DFT results

Q: What does RPA+ on HSE06's orbitals give for vanadium diffusing interstitially in aluminum arsenide (zinc-blende, charge state +2, unpaired electrons: 3)?
A: The E<sub>mig</sub> for diffusion in three dimensions is 1.80 eV.

Task: estimate the r²SCAN result for C diffusing interstitially in rhombohedral lithium tantalate [No. 161] (rhombohedral, charge state +4) (remark: In r2SCAN a form with the displaced host atom further from the guest, or the host further rearranged, lies up to 0.2 eV below the lowest compact form).
Answer: barrier to long-range migration in three dimensions 1.64 eV

Q: What does r²SCAN give for Ru diffusing interstitially in gallium(III) phosphide (zinc-blende, charge state 0, unpaired electrons: 2)?
A: The E<sub>mig</sub> for diffusion in three dimensions is 0.85 eV.

Q: What does r²SCAN give for vacancy-assisted diffusion of substitutional Nb on Ni sites in orthorhombic nickel monosilicide [No. 62] (orthorhombic)?
A: The E<sub>mig</sub> along [0 1 0] is 1.97 eV, the maximum E<sub>saddle</sub> among steps that move the dopant is 1.07 eV and the 3D migration energy E<sub>m</sub> (upper bound) is 2.59 eV.

Task: estimate the r²SCAN result for vacancy-assisted diffusion of substitutional N on Si sites in cubic silicon carbide [No. 216] (3C, charge state +1, unpaired electrons: 2) (remark: In r2SCAN a form with the empty site further from the guest, or the host further rearranged, lies up to 0.4 eV below the lowest compact form; In r2SCAN the search met a form with two or more host atoms on other elements' sites, 6.0 eV under the path's top; The r2SCAN search in 128 sites also met a path whose top is at only about 4.5 eV).
Answer: barrier to long-range migration in three dimensions 5.71 eV and maximum E<sub>saddle</sub> among steps that move the dopant 5.64 eV

Q: What does HSE06 on a learned potential's paths give for vacancy-mediated O self-diffusion in tetragonal Ba<sub>4</sub>Zr<sub>3</sub>TiO<sub>12</sub> [No. 107] (ion charge: -2, path: the easiest)?
A: The barrier height for migration is 1.26 eV.

Q: What does HSE give for Al diffusing interstitially in zinc(II) selenide (zinc-blende, charge state +3) (remark: In r2SCAN a form with the displaced host atom further from the guest, or the host further rearranged, lies up to 0.2 eV below the lowest compact form; this method missed its lab check)?
A: The E<sub>mig</sub> for diffusion in three dimensions is 1.54 eV.

Task: estimate the r²SCAN result for Br diffusing interstitially in cubic boron nitride [No. 216] (zinc-blende, charge state +1).
Answer: barrier to long-range migration in three dimensions 5.71 eV

Task: estimate the HSE result for Ni diffusing interstitially in tetragonal titania [No. 136] (rutile, charge state +2, unpaired electrons: 2) (remark: By the program's test, r2SCAN's top is a crossing of two electronic states, and not a smooth saddle).
Answer: E<sub>mig</sub> along [0 0 1] 0.91 eV

Q: What does r2SCAN on a learned potential's paths give for vacancy-mediated Rb self-diffusion in monoclinic Rb<sub>2</sub>Bi<sub>2</sub>(SeO<sub>3</sub>)<sub>3</sub>F<sub>2</sub> [No. 8] (ion charge: 1, path: the easiest)?
A: The barrier height for migration is 0.91 eV.

Task: estimate the r²SCAN result for Ni diffusing interstitially in cubic gallium(III) arsenide [No. 216] (zinc-blende, charge state +1, unpaired electrons: 1).
Answer: barrier to long-range migration in three dimensions 0.23 eV

Q: What does HSE give for He diffusing interstitially in trigonal germanium oxide [No. 152] (α-quartz, charge state 0)?
A: The E<sub>mig</sub> along [0 0 1] is 0.15 eV.

Q: What does RPA+ on HSE06's orbitals give for O diffusing interstitially in carbon (diamond-cubic, charge state 0) (remark: HSE06's own value at that k-point differs by 0.53 eV from that with the cell's usual sampling, so the defect's levels disperse or its state differs)?
A: The E<sub>mig</sub> for diffusion in three dimensions is 3.22 eV.

Q: What does HSE06 on a learned potential's paths give for La diffusing interstitially in cubic LaY<sub>3</sub>O<sub>6</sub> [No. 206] (ion charge: 3, path: the easiest)?
A: The barrier height for migration is 0.98 eV.

Task: estimate the CCSD(T) embedded in RPA+ result for vacancy-assisted diffusion of substitutional S on Si sites in silicon (diamond-cubic, charge state 0) (remark: By r2SCAN's final energies the form with 2 unpaired electrons is 0.03 eV lower, but its own barrier failed a test; By HSE06's final energies the form with 2 unpaired electrons is 0.12 eV lower, but its own barrier failed a test; HSE06's gap at that k-point is only 0.24 eV in one structure, and the RPA is unsure at small gaps; HSE06's own value at that k-point differs by 0.47 eV from that with the cell's usual sampling, so the defect's levels disperse or its state differs; The program warned of excitonic_instability and gap_may_close; this method missed its lab check).
Answer: E<sub>mig</sub> for diffusion in three dimensions 1.78 eV

Q: What does HSE give for Li migration by the interstitial mechanism in HfZrO4 (ordered ferroelectric, charge +1) (remark: this method missed its lab check)?
A: The migration energy E<sub>m</sub> parallel to [1 0 0] is 1.18 eV.